Calculated properties

We ran r2SCAN+rVV10 on wurtzite GaN with Li on 12.5% of the cation sites and Ta on 12.5% of the cation sites (stress-free, one quasi-random Ga36Li6Ta6N48 cell) and found that its average bond length of Li is 2.019 Å.